Calculated properties

| formula | space group | functional | result |
|---|---|---|---|
| Ge2BiSbS2Te3 | Cm | rev-vdW-DF2 | Bi–neighbour distance averaged over the 3 closest atoms 2.915 Å; Sb–neighbour distance averaged over the 3 closest atoms 2.832 Å |
| Au4In4SnBi3 | Pm | r²SCAN | Bi–neighbour distance averaged over the 3 closest atoms 2.947 Å; Sn–neighbour distance averaged over the 3 closest atoms 2.865 Å |
| AlBiO₃ | C2/m | HSE | Bi–neighbour distance averaged over the 3 closest atoms 2.173 Å |
| RbLi2AcBiSb | C2/m | HSE | Bi–neighbour distance averaged over the 3 closest atoms 2.845 Å; Sb–neighbour distance averaged over the 3 closest atoms 2.799 Å |